Computed values

crystal	space group	theory	average volume per atom [Å3/atom]
Fe$_{11}$O$_{12}$	P-1, triclinic	r2SCAN+U+rVV10	10
NbNiOs	Amm2	DFT-r2SCAN	14
MgMo3S4	P-1	r2SCAN+rVV10	18
Hg$_8$Cd$_3$WTe$_8$S$_4$	Cm, monoclinic	r2SCAN+rVV10	31